{"formula": "NpHfSe4", "sg": "Imma", "xc": "r2SCAN+rVV10", "Np 6d electron count per atom (filled states)": 2.3, "Np 5f electron count per atom (filled states)": 4.0, "centroid of the occupied Np 5f PDOS (E_VBM = 0) [eV]": -0.66, "Hf 5d electron count per atom (filled states)": 2.6, "Se 4p electron count per atom (filled states)": 4.4, "centroid of the occupied Se 4p PDOS (E_VBM = 0) [eV]": -1.97}
{"formula": "Sn6Au2AgPt", "sg": "P21/c", "xc": "DFT (r2SCAN)", "enthalpy of formation [eV per atom]": -0.10}
{"formula": "CoTlSbF6", "sg": "P3", "xc": "r2SCAN+U", "μ_0M [T]": 0.23}
{"formula": "Sn3Sb", "sg": "Imm2", "xc": "r2SCAN+rVV10", "enthalpy of formation [eV per atom]": 0.08}